Simulation summary

Si migration along the Σ5 (210)[001] symmetric tilt grain boundary in fcc Ir by r2SCAN (remark: this method missed its lab check) → segregation energy referenced to the solute's lowest-energy site in bulk Ir (negative values favor segregation) -1.28 eV
O diffusion along the Ir(111)/Al-terminated α-Al2O3(0001) coincidence interface, matched at 3:1 surface cells, rotated by 30°, Al2O3 strained by -1.1% and -1.1% by RPBE (remark: the same calculation in r2SCAN missed its lab check; an idealized interface; the cell's two interfaces act on each other across the thin layer) → segregation energy referenced to the solute's lowest-energy site in bulk Ir (negative values favor segregation) -1.68 eV